Computed values

* TS2 for cleavage of the In–O bond of the In₂O₃ model cluster In(OH)₂(H₂O)-OIn(OH)₂(H₂O) by HF in water, 3 further explicit waters, etchant at 1 mol/L, a path on which the metal first binds the new group; at this point: In-O breaks: B3LYP-D4/C-PCM In-O bond distance (bond to the leaving group) 2.953 Å, abs(ν_imag) 100 cm^-1